Calculated properties

## tetragonal BaTiO3 in P4mm, K on Ti's site
r²SCAN results
remark: the perfect host is probably unstable at 0 K
Bader charge of the K atom (defect charge +1): 0.81 e
Bader charge of the K atom (defect charge -3): 0.76 e

## ordered Hf0.5Zr0.5O2 in #4, point defect K_Zr, atomically ordered alloy
r²SCAN results
Bader charge of the K atom (defect charge +1): 0.82 e
Bader charge of the K atom (defect charge -3): 0.79 e

## ordered Ga0.875Al0.125As in #216, point defect K_Al, atomically ordered alloy
r²SCAN results
Bader charge of the K atom (defect charge 0): 0.72 e
Bader charge of the K atom (defect charge -2): 0.71 e